Relaxed structures from a DFT study of interstitial H in amorphous In-Ta oxide (In:Ta = 5:1)

They can include metastable forms and reference structures, such as a clean host or a free molecule. Learned potentials proposed many of the starting structures, and made any amorphous part.

A periodic cell (HIn50O100Ta10, charge +1), relaxed in r2SCAN:
161
Lattice="12.8023 0 0 0 12.8023 0 0 0 12.8023" pbc="T T T"
O 4.908 9.624 0.022
O 5.801 1.444 0.098
O 6.215 6.744 0.087
O 2.18 2.929 0.238
In 10.685 5.871 0.181
O 11.491 0.901 0.299
In 7.822 2.002 0.298
O 12.108 4.231 0.342
H 0.586 6.205 0.305
In 0.765 1.352 0.414
Ta 4.093 2.047 0.406
O 3.099 0.403 0.497
In 2.936 5.45 0.649
O 8.603 5.704 0.611
O 9.65 2.975 1.04
O 8.934 0.232 1.098
O 0.16 6.444 1.147
O 2.981 7.587 1.067
O 2.754 10.372 1.129
O 6.355 11.521 1.203
In 6.062 5.069 1.324
In 7.673 7.682 1.312
O 0.148 10.65 1.499
O 9.62 8.211 1.834
O 7.066 3.304 1.87
In 1.039 8.259 1.914
In 10.841 10.01 1.951
In 10.505 1.39 2.106
Ta 12.684 4.517 2.188
In 4.819 10.449 2.156
O 0.928 0.367 2.339
O 4.376 2.415 2.26
O 1.778 4.66 2.274
O 10.778 5.45 2.291
O 4.314 5.556 2.391
Ta 1.812 11.488 2.413
O 12.419 2.675 2.488
In 8.891 4.385 2.458
O 6.206 8.685 2.475
In 7.931 11.894 2.605
O 7.355 5.809 3.01
O 12.098 8.611 3.027
O 3.515 11.892 3.248
O 9.582 10.88 3.312
O 7.913 1.037 3.438
In 6.173 2.135 3.441
In 10.551 7.249 3.439
In 3.477 3.908 3.563
In 3.751 7.193 3.613
O 1.729 7.489 3.768
O 1.415 10.312 3.791
O 4.17 9.297 3.876
O 10.752 0.824 4.043
O 12.514 5.142 4.038
O 6.563 10.926 3.997
O 9.608 3.237 4.108
In 0.438 1.52 4.157
O 2.412 2.369 4.346
Ta 6.392 8.944 4.374
O 5.479 3.747 4.541
O 8.045 8.229 4.629
O 3.265 5.444 5.02
In 6.531 5.5 4.959
O 5.399 7.284 5.019
Ta 9.114 1.401 5.071
O 10.002 6.101 5.067
In 0.011 9.16 5.102
O 5.572 1.044 5.207
In 1.248 5.861 5.225
O 10.587 8.598 5.207
In 3.098 10.595 5.192
O 1.483 0.059 5.333
In 10.997 4.237 5.345
O 11.896 11.021 5.327
In 3.426 0.95 5.443
O 12.536 2.822 5.547
In 9.862 10.753 5.487
O 8.481 12.402 5.628
O 7.813 2.507 5.902
In 6.295 11.883 5.967
O 0.26 7.381 6.128
O 5.782 9.668 6.095
Ta 9.288 7.55 6.287
O 4.133 11.96 6.336
O 7.778 6.323 6.429
O 1.558 10.077 6.547
O 10.24 1.626 6.616
In 5.963 2.66 6.718
In 0.244 11.99 6.732
O 8.84 9.397 6.913
O 3.825 2.471 7.014
O 5.703 4.753 7.015
In 3.571 4.741 7.128
O 1.504 4.782 7.102
In 4.921 8.24 7.312
O 11.575 4.614 7.361
In 0.325 3.073 7.506
O 10.651 11.786 7.671
O 3.685 6.732 7.842
O 10.069 6.879 7.84
O 12.521 0.975 7.861
In 12.277 6.985 7.92
O 11.792 9.153 7.941
O 6.648 11.465 8.03
In 7.016 5.795 8.305
Ta 10.394 0.923 8.365
O 6.585 7.886 8.535
O 3.881 9.645 8.461
In 7.727 9.748 8.646
O 8.585 0.871 8.703
In 1.85 9.805 8.696
O 0.445 11.377 8.809
In 3.698 1.789 8.992
O 5.859 2.48 8.979
Ta 11.266 10.512 9.029
O 1.617 2.344 9.138
O 8.402 4.422 9.114
In 10.494 4.763 9.136
In 4.947 11.267 9.151
O 10.836 2.547 9.292
O 1.314 7.855 9.311
O 3.274 12.594 9.354
O 3.412 4.453 9.547
O 12.132 6.042 9.731
In 7.88 2.417 9.814
In 2.873 6.486 9.754
O 9.543 9.962 9.76
In 0.355 0.641 9.873
O 11.109 12.53 10.099
O 6.104 5.701 10.213
O 6.407 9.776 10.403
O 12.183 9.687 10.549
In 5.165 3.888 10.702
O 8.306 7.363 10.83
In 6.179 7.735 10.937
In 1.814 3.545 10.968
In 0.005 7.609 10.98
O 2.607 10.192 11.034
O 3.779 2.214 11.092
O 3.959 7.696 11.11
O 5.173 11.88 11.209
O 0.107 2.288 11.296
O 10.118 4.672 11.254
O 9.16 1.682 11.427
In 8.069 5.349 11.355
O 7.107 3.46 11.538
O 7.997 11.873 11.523
In 3.129 12.215 11.46
O 1.837 5.634 11.597
In 9.523 8.936 11.628
O 0.996 12.476 11.701
In 10.93 2.815 11.938
In 9.939 12.531 11.99
O 11.089 7.669 12.132
Ta 6.604 10.899 12.131
In 0.078 10.629 12.225
Ta 3.219 8.926 12.373
O 1.098 8.689 12.519
O 7.755 9.376 12.724
O 10.651 10.595 12.689
O 4.547 4.165 12.8

A periodic cell (HIn50O100Ta10, charge +1), relaxed in HSE06:
161
Lattice="12.8023 0 0 0 12.8023 0 0 0 12.8023" pbc="T T T"
O 4.547 4.166 0
O 4.885 9.619 0.039
O 5.814 1.46 0.085
O 6.247 6.718 0.104
O 2.179 2.873 0.225
In 10.709 5.86 0.173
O 11.489 0.904 0.311
In 7.822 2.014 0.308
H 0.597 6.176 0.284
In 0.761 1.331 0.398
Ta 4.106 2.04 0.397
O 12.098 4.204 0.359
O 3.157 0.381 0.462
In 2.942 5.437 0.64
O 8.646 5.711 0.603
O 9.649 2.974 1.048
O 2.956 7.555 1.026
O 8.921 0.248 1.113
O 0.165 6.416 1.119
O 2.715 10.312 1.16
O 6.371 11.478 1.212
In 6.056 5.056 1.336
In 7.687 7.662 1.337
O 0.123 10.716 1.498
O 7.071 3.31 1.878
In 1.043 8.213 1.896
O 9.621 8.213 1.861
In 10.83 10.01 1.945
In 10.503 1.396 2.104
In 4.813 10.427 2.143
O 4.385 2.42 2.247
Ta 12.687 4.505 2.188
O 1.779 4.634 2.246
O 0.986 0.391 2.337
O 10.801 5.452 2.29
O 4.307 5.561 2.379
Ta 1.798 11.474 2.413
O 12.416 2.672 2.516
In 8.903 4.388 2.451
O 6.226 8.689 2.48
In 7.921 11.898 2.616
O 7.372 5.803 2.993
O 12.118 8.625 3
O 3.517 11.847 3.214
O 9.569 10.872 3.302
In 10.588 7.25 3.424
O 7.851 1.022 3.457
In 6.155 2.15 3.459
In 3.494 3.925 3.554
In 3.745 7.169 3.626
O 1.732 7.475 3.745
O 4.159 9.271 3.85
O 1.389 10.349 3.817
O 10.638 0.802 4.02
O 12.538 5.12 4.041
O 6.56 10.913 4.021
In 0.543 1.577 4.141
O 9.596 3.251 4.115
O 2.478 2.383 4.364
Ta 6.36 8.932 4.375
O 5.479 3.778 4.519
O 8.012 8.23 4.66
In 6.553 5.499 4.945
O 3.245 5.447 5.014
O 10.036 6.114 5.05
O 5.407 7.252 4.966
Ta 9.077 1.396 5.066
In 0 9.184 5.101
O 5.566 1.066 5.245
In 1.241 5.873 5.236
O 10.586 8.605 5.177
In 3.117 10.576 5.168
In 11 4.224 5.334
O 1.485 0.12 5.373
O 11.873 11.021 5.377
In 3.441 0.964 5.5
O 12.52 2.787 5.54
In 9.84 10.756 5.467
O 8.46 12.396 5.634
O 7.789 2.533 5.881
In 6.281 11.878 5.96
O 0.27 7.406 6.13
O 5.685 9.639 6.075
Ta 9.279 7.551 6.244
O 4.132 11.948 6.294
O 7.806 6.279 6.412
O 1.573 10.087 6.526
O 10.197 1.614 6.617
In 5.972 2.677 6.746
In 0.243 12.017 6.729
O 8.85 9.397 6.897
O 3.841 2.481 7.042
O 5.697 4.764 7.02
O 1.516 4.75 7.068
In 3.575 4.763 7.134
O 11.57 4.592 7.35
In 4.902 8.267 7.378
In 0.328 3.066 7.486
O 10.631 11.801 7.701
O 10.059 6.902 7.798
O 12.499 0.988 7.874
O 3.668 6.75 7.855
In 12.224 7.029 7.894
O 11.807 9.179 7.973
O 6.636 11.404 8.008
In 7.029 5.796 8.294
Ta 10.371 0.931 8.36
O 6.607 7.883 8.498
O 3.861 9.673 8.5
In 7.747 9.723 8.64
O 8.573 0.887 8.73
In 1.826 9.798 8.653
O 0.45 11.391 8.79
In 3.709 1.818 9.01
O 5.878 2.506 8.99
Ta 11.263 10.542 9.042
O 1.616 2.341 9.144
O 8.419 4.443 9.121
In 10.512 4.749 9.133
In 4.973 11.261 9.17
O 10.814 2.545 9.291
O 1.329 7.875 9.342
O 3.346 12.622 9.364
O 3.426 4.469 9.54
O 12.1 6.101 9.699
In 7.893 2.444 9.826
In 2.868 6.488 9.774
O 9.552 9.948 9.758
In 0.324 0.662 9.88
O 11.103 12.532 10.115
O 6.121 5.714 10.203
O 6.426 9.741 10.411
O 12.183 9.732 10.565
In 5.179 3.916 10.704
O 8.307 7.357 10.827
In 1.828 3.522 10.974
In 6.192 7.717 10.973
In 12.768 7.666 10.951
O 3.801 2.252 11.091
O 3.96 7.702 11.116
O 2.592 10.205 11.075
O 10.144 4.665 11.249
O 5.189 11.838 11.216
O 0.094 2.293 11.293
O 9.155 1.682 11.447
In 8.099 5.355 11.357
In 3.143 12.211 11.439
O 7.122 3.485 11.537
O 1.858 5.584 11.597
In 9.511 8.931 11.627
O 8.005 11.832 11.556
O 1.004 12.489 11.69
In 10.923 2.808 11.946
In 9.925 12.531 12.013
O 11.072 7.661 12.119
Ta 6.609 10.863 12.142
In 0.086 10.647 12.238
Ta 3.2 8.924 12.375
O 1.071 8.692 12.523
O 7.748 9.334 12.725
O 10.64 10.593 12.698

A periodic cell (HIn50O100Ta10, charge -1), relaxed in r2SCAN:
161
Lattice="12.8023 0 0 0 12.8023 0 0 0 12.8023" pbc="T T T"
O 4.893 9.57 0.021
O 5.766 1.44 0.133
O 2.131 3.194 0.118
O 6.28 6.704 0.072
H 3.101 6.982 0.135
In 10.712 5.798 0.17
O 11.489 0.952 0.296
In 7.796 2.012 0.334
O 2.911 0.723 0.368
In 0.772 1.458 0.377
Ta 4.116 2.2 0.37
O 12.076 4.178 0.365
In 2.536 5.312 0.612
O 8.661 5.745 0.649
O 2.551 10.829 0.573
O 9.599 3.017 1.017
O 8.94 0.266 1.156
O 0.555 6.232 1.26
O 6.339 11.386 1.287
In 5.886 5.131 1.394
In 7.659 7.672 1.358
O 0.065 10.633 1.47
O 3.132 8.611 1.717
O 7.005 3.359 1.875
O 9.592 8.237 1.855
In 1.053 8.133 2.025
In 10.835 10.007 1.961
In 10.533 1.506 2.125
In 4.729 10.182 2.148
O 4.353 2.501 2.25
Ta 12.707 4.565 2.22
Ta 1.776 11.461 2.227
O 0.981 0.364 2.319
O 10.804 5.477 2.303
In 8.847 4.421 2.441
O 4.125 5.698 2.375
O 12.436 2.635 2.471
O 1.773 4.361 2.474
O 6.174 8.611 2.572
In 7.923 11.888 2.625
O 7.299 5.836 3.01
O 12.086 8.574 3.022
O 3.52 11.732 3.002
O 9.559 10.837 3.338
In 10.514 7.25 3.447
O 7.802 1.011 3.474
In 6.131 2.176 3.47
In 3.501 3.983 3.626
In 3.732 7.322 3.694
O 1.418 10.292 3.674
O 10.563 0.73 4.01
O 9.655 3.193 3.996
O 1.687 7.507 3.973
In 0.657 1.562 4.089
O 12.518 5.101 4.096
O 6.66 10.91 4.096
O 4.27 9.358 4.188
O 2.559 2.357 4.451
O 5.469 3.812 4.528
Ta 6.446 8.983 4.477
O 8.087 8.183 4.625
In 6.544 5.523 5.002
Ta 9.068 1.37 5.056
O 3.271 5.478 5.099
O 9.984 6.059 5.062
O 5.418 7.301 5.125
In 0.05 9.107 5.09
In 2.952 10.711 5.141
O 10.614 8.575 5.21
O 5.619 1.079 5.304
In 10.987 4.161 5.315
In 1.232 5.846 5.326
O 11.909 10.992 5.291
O 1.569 0.005 5.365
O 12.531 2.687 5.486
In 9.878 10.746 5.502
In 3.494 0.968 5.608
O 8.47 12.405 5.698
O 7.826 2.663 5.792
In 6.314 11.875 6.043
O 0.188 7.346 6.209
Ta 9.327 7.529 6.289
O 6.093 9.631 6.28
O 4.168 11.909 6.298
O 7.794 6.339 6.464
O 10.183 1.643 6.618
O 1.507 10.072 6.554
In 0.211 11.958 6.729
In 6.061 2.662 6.806
O 8.891 9.375 6.932
O 3.903 2.456 7.109
O 1.517 4.678 7.112
O 5.733 4.749 7.054
In 3.593 4.716 7.163
O 11.522 4.431 7.325
In 4.93 8.233 7.276
In 0.318 2.994 7.447
O 10.641 11.779 7.672
O 3.644 6.753 7.78
O 10.092 6.841 7.845
O 12.484 0.951 7.856
O 11.748 9.23 7.924
In 12.274 7.157 8.059
O 6.615 11.53 8.13
In 7.049 5.814 8.336
Ta 10.355 0.899 8.351
O 3.874 9.663 8.371
O 6.566 7.886 8.579
In 7.696 9.764 8.606
O 8.547 0.855 8.693
In 1.854 9.798 8.754
O 0.437 11.375 8.823
O 5.912 2.449 9.012
In 3.763 1.698 9.052
O 1.656 2.262 9.077
O 8.394 4.38 9.068
In 10.471 4.741 9.089
Ta 11.242 10.523 9.109
O 1.255 7.846 9.338
In 4.936 11.185 9.281
O 10.773 2.492 9.351
O 3.47 4.487 9.476
O 3.28 12.536 9.457
O 12.058 5.999 9.72
In 2.921 6.539 9.709
O 9.505 9.95 9.777
In 0.357 0.596 9.861
In 7.92 2.413 9.852
O 11.068 12.504 10.104
O 6.14 5.717 10.235
O 6.4 9.814 10.408
O 12.151 9.626 10.564
In 5.182 3.931 10.682
In 1.798 3.563 10.79
O 8.349 7.341 10.822
In 6.209 7.768 10.945
O 2.567 10.06 10.941
O 4.027 7.792 10.991
O 3.814 2.312 11.065
O 0.118 2.286 11.239
O 10.077 4.645 11.236
In 0.159 7.27 11.159
O 1.688 5.642 11.288
O 5.115 11.847 11.344
In 8.041 5.363 11.444
O 9.13 1.645 11.463
O 7.107 3.46 11.554
In 9.579 8.88 11.647
O 7.968 11.883 11.629
In 3.049 12.091 11.606
O 0.918 12.438 11.669
In 10.917 2.793 11.888
In 9.938 12.513 12.05
O 11.186 7.617 12.206
In 0.153 10.521 12.205
Ta 6.587 10.873 12.205
Ta 3.19 8.855 12.401
O 1.154 8.559 12.606
O 7.732 9.308 12.696
O 10.612 10.557 12.689
O 4.518 4.214 12.791

A periodic cell (HIn50O100Ta10, charge -1), relaxed in HSE06:
161
Lattice="12.8023 0 0 0 12.8023 0 0 0 12.8023" pbc="T T T"
O 4.867 9.582 0.029
O 5.774 1.461 0.12
O 2.134 3.195 0.098
O 6.298 6.695 0.092
In 10.727 5.788 0.178
H 3.084 6.954 0.151
O 2.93 0.74 0.319
O 11.502 0.957 0.298
In 0.794 1.434 0.337
In 7.799 2.025 0.339
Ta 4.132 2.217 0.357
O 12.07 4.163 0.39
O 2.481 10.837 0.542
In 2.515 5.296 0.603
O 8.685 5.738 0.641
O 9.6 3.008 1.037
O 8.932 0.277 1.161
O 0.545 6.215 1.271
O 6.362 11.357 1.291
In 5.885 5.128 1.401
In 7.673 7.655 1.371
O 0.035 10.659 1.47
O 3.098 8.63 1.689
O 7.006 3.363 1.875
O 9.598 8.223 1.877
In 1.059 8.095 2.026
In 10.823 9.995 1.953
In 10.542 1.495 2.114
In 4.738 10.155 2.139
O 4.361 2.504 2.238
Ta 12.705 4.548 2.231
Ta 1.755 11.454 2.221
O 1.013 0.376 2.304
O 10.812 5.468 2.31
In 8.85 4.415 2.44
O 4.135 5.692 2.389
O 12.421 2.637 2.511
O 1.774 4.345 2.46
O 6.182 8.602 2.572
In 7.922 11.895 2.633
O 3.513 11.686 2.943
O 7.311 5.825 3.004
O 12.103 8.578 3.015
O 9.555 10.836 3.323
In 10.551 7.242 3.441
O 7.765 1.005 3.487
In 6.118 2.185 3.477
In 3.502 3.986 3.621
In 3.734 7.29 3.713
O 1.395 10.317 3.69
O 10.508 0.739 3.988
O 9.62 3.218 4.036
O 1.703 7.492 3.962
In 0.694 1.584 4.085
O 12.531 5.101 4.103
O 6.66 10.894 4.103
O 4.258 9.332 4.162
O 2.593 2.346 4.438
O 5.474 3.828 4.514
Ta 6.423 8.973 4.476
O 8.057 8.176 4.645
In 6.548 5.527 4.991
Ta 9.043 1.372 5.058
O 3.252 5.464 5.103
O 10.011 6.074 5.055
O 5.413 7.284 5.113
In 0.03 9.133 5.094
In 2.953 10.682 5.122
O 10.604 8.582 5.19
O 5.607 1.09 5.324
In 10.995 4.157 5.31
In 1.226 5.861 5.338
O 11.884 10.997 5.336
O 1.555 0.043 5.385
O 12.537 2.68 5.48
In 9.855 10.741 5.483
In 3.493 0.969 5.626
O 8.459 12.396 5.689
O 7.806 2.634 5.82
In 6.307 11.865 6.034
O 0.201 7.376 6.21
O 4.165 11.896 6.23
Ta 9.316 7.528 6.259
O 6.036 9.619 6.261
O 7.812 6.298 6.451
O 1.511 10.087 6.544
O 10.167 1.616 6.615
In 0.214 11.972 6.732
In 6.046 2.668 6.819
O 8.883 9.376 6.914
O 3.898 2.452 7.126
O 1.521 4.665 7.096
O 5.722 4.75 7.059
In 3.589 4.733 7.173
O 11.511 4.4 7.319
In 4.931 8.244 7.317
In 0.319 2.992 7.433
O 10.631 11.793 7.711
O 3.647 6.765 7.796
O 10.091 6.867 7.811
O 12.476 0.962 7.865
In 12.246 7.206 8.044
O 11.756 9.261 7.95
O 6.611 11.483 8.114
In 7.057 5.807 8.325
Ta 10.346 0.903 8.351
O 3.869 9.679 8.389
O 6.59 7.88 8.56
In 7.72 9.747 8.611
O 8.547 0.87 8.717
In 1.849 9.808 8.741
O 0.449 11.392 8.813
O 5.924 2.472 9.015
In 3.771 1.713 9.065
O 1.658 2.266 9.084
O 8.415 4.404 9.087
In 10.492 4.729 9.088
Ta 11.247 10.55 9.133
O 10.767 2.491 9.35
O 1.256 7.865 9.337
In 4.962 11.171 9.301
O 3.475 4.514 9.485
O 3.345 12.551 9.465
O 12.037 6.038 9.684
In 2.912 6.554 9.719
O 9.518 9.94 9.781
In 0.336 0.617 9.862
In 7.932 2.433 9.857
O 11.069 12.513 10.123
O 6.162 5.724 10.228
O 6.412 9.785 10.417
O 12.161 9.671 10.587
In 5.197 3.954 10.678
In 1.808 3.568 10.781
O 8.351 7.339 10.838
O 2.575 10.059 10.941
In 6.219 7.749 10.969
O 4.024 7.777 11.02
O 3.834 2.349 11.056
In 0.148 7.28 11.135
O 0.118 2.297 11.238
O 10.108 4.636 11.239
O 1.658 5.64 11.263
In 8.076 5.361 11.435
O 5.128 11.818 11.353
O 9.132 1.65 11.479
O 7.122 3.478 11.547
O 7.972 11.856 11.645
In 3.065 12.088 11.594
O 0.933 12.449 11.643
In 9.578 8.877 11.65
In 10.92 2.788 11.902
In 9.926 12.512 12.066
O 11.178 7.593 12.181
In 0.189 10.533 12.218
Ta 6.596 10.848 12.215
Ta 3.17 8.863 12.399
O 1.144 8.546 12.595
O 7.729 9.282 12.703
O 10.583 10.551 12.699
O 4.526 4.218 12.791

A periodic cell (HIn50O100Ta10, charge +1), relaxed in r2SCAN:
161
Lattice="12.8023 0 0 0 12.8023 0 0 0 12.8023" pbc="T T T"
O 4.486 4.188 0.026
O 4.888 9.584 0.032
O 5.812 1.47 0.082
O 6.247 6.715 0.089
O 2.191 2.86 0.23
In 10.761 5.876 0.212
O 11.457 0.916 0.291
In 7.815 2.024 0.321
O 12.13 4.186 0.303
Ta 4.094 2.016 0.439
O 3.189 0.349 0.524
In 0.695 1.408 0.457
O 8.662 5.752 0.62
In 2.884 5.449 0.732
O 9.63 3.008 1.019
O 8.927 0.262 1.122
O 2.946 7.558 1.073
O 2.738 10.37 1.12
O 0.135 6.331 1.224
O 6.346 11.509 1.215
In 6.032 5.062 1.333
In 7.689 7.657 1.354
O 0.099 10.76 1.529
O 7.053 3.32 1.899
In 0.974 8.091 1.906
O 9.624 8.233 1.875
In 10.832 10.032 1.982
In 10.516 1.471 2.12
Ta 12.708 4.611 2.182
In 4.805 10.451 2.17
O 1.001 0.41 2.35
O 4.387 2.394 2.284
O 1.815 4.583 2.339
O 10.752 5.422 2.336
O 12.43 2.678 2.435
O 4.318 5.589 2.421
Ta 1.793 11.483 2.404
In 8.883 4.401 2.459
O 6.198 8.678 2.482
In 7.933 11.908 2.61
O 7.347 5.831 3.004
O 12.107 8.644 3.041
O 9.557 10.871 3.345
O 3.514 11.872 3.258
In 10.579 7.246 3.443
O 7.884 1.03 3.459
In 6.179 2.151 3.49
In 3.508 3.919 3.576
In 3.754 7.21 3.659
O 1.727 7.492 3.803
O 1.401 10.344 3.809
O 4.177 9.3 3.905
O 10.674 0.788 4.034
O 6.571 10.935 4
In 0.529 1.596 4.115
O 9.642 3.216 4.074
O 12.542 5.117 4.069
O 2.466 2.409 4.429
Ta 6.412 8.964 4.37
O 5.47 3.773 4.554
O 8.058 8.232 4.637
O 3.268 5.459 5.025
In 6.553 5.503 4.966
Ta 9.11 1.395 5.068
O 10.024 6.098 5.078
O 5.421 7.299 5.052
In 0.023 9.177 5.111
O 10.608 8.592 5.221
In 3.086 10.629 5.183
O 5.591 1.051 5.264
In 11.001 4.218 5.346
In 1.25 5.872 5.261
O 1.492 0.103 5.355
O 11.883 11.029 5.35
In 3.45 0.954 5.496
O 12.522 2.782 5.547
In 9.852 10.76 5.506
O 8.465 12.412 5.667
O 7.815 2.597 5.829
In 6.303 11.88 6.002
O 5.82 9.692 6.095
O 0.29 7.407 6.171
Ta 9.3 7.549 6.283
O 7.794 6.316 6.433
O 4.138 11.952 6.365
O 10.204 1.656 6.637
O 1.556 10.114 6.555
In 0.225 12.035 6.725
In 6.022 2.655 6.768
O 8.853 9.392 6.924
O 5.723 4.746 7.038
O 3.875 2.465 7.059
O 1.539 4.747 7.111
In 3.6 4.699 7.058
In 4.947 8.229 7.244
O 11.596 4.595 7.374
In 0.349 3.05 7.495
O 3.688 6.714 7.714
O 10.623 11.807 7.69
O 10.07 6.877 7.848
O 12.48 1.001 7.885
In 12.257 7.038 7.944
O 11.79 9.185 7.968
O 6.642 11.436 8.069
In 7.032 5.81 8.32
Ta 10.359 0.946 8.381
O 6.572 7.887 8.512
O 3.875 9.558 8.476
O 8.544 0.902 8.704
In 7.728 9.718 8.659
In 1.848 9.853 8.691
O 0.435 11.413 8.808
In 3.772 1.684 9.001
O 5.865 2.498 9.013
O 1.686 2.264 9.099
O 8.405 4.439 9.128
In 10.501 4.785 9.139
Ta 11.243 10.544 9.05
In 4.954 11.168 9.198
O 10.782 2.556 9.341
O 1.308 7.895 9.338
O 3.29 12.513 9.373
In 2.913 6.597 9.601
O 3.325 4.572 9.719
O 12.129 6.096 9.756
O 9.535 9.96 9.776
In 0.352 0.618 9.881
In 7.88 2.451 9.851
O 11.088 12.534 10.117
O 6.074 5.721 10.201
O 6.38 9.745 10.421
O 12.187 9.736 10.567
In 5.149 3.928 10.743
O 8.281 7.382 10.798
In 1.884 3.416 10.929
In 6.146 7.721 10.976
In 12.777 7.673 11.013
O 2.617 10.157 11.022
O 3.808 2.21 11.079
O 3.878 7.614 11.161
O 5.17 11.853 11.238
O 0.11 2.277 11.259
O 10.134 4.707 11.256
O 9.128 1.684 11.44
In 8.091 5.386 11.388
O 7.992 11.836 11.544
In 3.124 12.177 11.492
O 7.101 3.517 11.571
In 9.492 8.936 11.649
O 1.006 12.486 11.738
O 1.589 5.452 11.768
In 10.916 2.824 11.9
In 9.912 12.54 12.019
H 0.738 5.28 12.239
O 11.069 7.7 12.164
Ta 6.594 10.877 12.159
In 0.03 10.67 12.268
Ta 3.18 8.918 12.4
O 1.06 8.722 12.564
O 7.728 9.343 12.746
O 10.618 10.601 12.713

A periodic cell (HIn50O100Ta10, charge +1), relaxed in HSE06:
161
Lattice="12.8023 0 0 0 12.8023 0 0 0 12.8023" pbc="T T T"
O 4.483 4.194 0.031
O 5.829 1.488 0.073
O 6.272 6.693 0.109
O 4.87 9.578 0.05
O 2.194 2.804 0.215
In 10.779 5.881 0.226
O 11.459 0.922 0.301
In 7.82 2.036 0.331
O 12.13 4.183 0.325
In 0.699 1.376 0.433
Ta 4.109 2.012 0.422
O 3.245 0.332 0.487
O 8.696 5.755 0.613
In 2.884 5.442 0.721
O 9.632 3.004 1.036
O 2.92 7.535 1.042
O 8.919 0.276 1.133
O 2.708 10.335 1.135
O 6.369 11.469 1.217
In 6.026 5.053 1.346
O 0.091 6.332 1.259
In 7.708 7.637 1.372
O 0.085 10.793 1.525
O 7.057 3.326 1.903
In 0.975 8.067 1.899
O 9.636 8.219 1.893
In 10.823 10.023 1.975
In 10.519 1.468 2.12
In 4.8 10.435 2.147
Ta 12.702 4.6 2.193
O 1.038 0.421 2.34
O 4.395 2.4 2.268
O 1.809 4.568 2.309
O 10.752 5.405 2.355
O 4.308 5.595 2.409
Ta 1.783 11.474 2.401
O 12.417 2.678 2.469
In 8.886 4.396 2.463
O 6.221 8.676 2.482
In 7.928 11.916 2.619
O 7.356 5.825 2.992
O 12.122 8.659 3.032
O 3.515 11.836 3.223
O 9.547 10.864 3.327
In 10.623 7.239 3.434
O 7.832 1.023 3.476
In 6.158 2.163 3.503
In 3.511 3.929 3.554
In 3.751 7.194 3.661
O 1.736 7.485 3.786
O 1.381 10.378 3.828
O 4.171 9.281 3.867
O 10.588 0.776 4.013
O 6.572 10.927 4.012
In 0.59 1.636 4.106
O 9.613 3.231 4.106
O 12.559 5.105 4.079
O 2.511 2.416 4.428
Ta 6.383 8.963 4.363
O 5.468 3.804 4.527
O 8.021 8.233 4.665
O 3.247 5.458 5.006
In 6.561 5.512 4.953
O 5.415 7.285 5.027
Ta 9.075 1.391 5.07
O 10.059 6.113 5.072
In 0.009 9.203 5.114
O 10.6 8.599 5.196
In 3.105 10.611 5.156
O 5.577 1.073 5.292
In 11.004 4.21 5.341
In 1.243 5.893 5.266
O 1.483 0.159 5.386
O 11.86 11.032 5.397
In 3.45 0.97 5.536
O 12.513 2.76 5.543
In 9.831 10.759 5.481
O 8.446 12.402 5.665
O 7.789 2.585 5.842
In 6.285 11.876 5.991
O 5.728 9.688 6.062
O 0.293 7.432 6.171
Ta 9.287 7.55 6.245
O 4.128 11.95 6.317
O 7.821 6.267 6.412
O 1.569 10.125 6.531
O 10.175 1.633 6.638
In 0.225 12.058 6.725
In 6.02 2.665 6.794
O 8.861 9.398 6.904
In 3.606 4.719 7.022
O 5.717 4.75 7.038
O 3.878 2.478 7.082
O 1.554 4.723 7.075
In 4.945 8.245 7.272
O 11.589 4.573 7.369
In 0.352 3.049 7.479
O 3.695 6.72 7.713
O 10.614 11.823 7.724
O 10.057 6.904 7.814
O 12.469 1.014 7.898
In 12.206 7.08 7.919
O 11.809 9.213 7.99
O 6.627 11.384 8.047
In 7.045 5.811 8.307
Ta 10.346 0.952 8.382
O 6.609 7.888 8.452
O 3.863 9.569 8.491
In 7.75 9.702 8.647
In 1.832 9.844 8.647
O 8.543 0.918 8.736
O 0.449 11.425 8.794
In 3.783 1.711 9.021
O 5.878 2.521 9.02
O 1.688 2.265 9.112
O 8.422 4.462 9.144
In 10.522 4.77 9.142
Ta 11.247 10.569 9.064
In 4.974 11.148 9.216
O 10.772 2.557 9.338
O 1.33 7.91 9.356
O 3.36 12.537 9.383
In 2.935 6.62 9.6
O 12.107 6.143 9.718
O 3.314 4.606 9.771
O 9.546 9.947 9.771
In 0.332 0.635 9.888
In 7.888 2.475 9.862
O 11.09 12.535 10.137
O 6.076 5.743 10.181
O 6.398 9.707 10.424
O 12.192 9.763 10.577
In 5.156 3.964 10.75
O 8.285 7.368 10.798
In 1.89 3.41 10.938
In 6.167 7.703 11.018
In 12.762 7.699 10.987
O 2.615 10.166 11.048
O 3.836 2.245 11.078
O 3.886 7.628 11.165
O 5.189 11.809 11.243
O 0.1 2.281 11.261
O 10.167 4.703 11.259
In 8.129 5.386 11.388
O 9.128 1.692 11.459
In 3.14 12.17 11.473
O 7.111 3.544 11.566
In 9.491 8.927 11.64
O 8.005 11.798 11.57
O 1.015 12.488 11.729
O 1.552 5.4 11.812
In 10.916 2.825 11.921
In 9.903 12.544 12.038
O 11.061 7.687 12.138
Ta 6.605 10.842 12.165
H 0.71 5.206 12.283
In 0.036 10.674 12.276
Ta 3.164 8.918 12.401
O 1.044 8.717 12.56
O 7.731 9.301 12.74
O 10.616 10.599 12.72
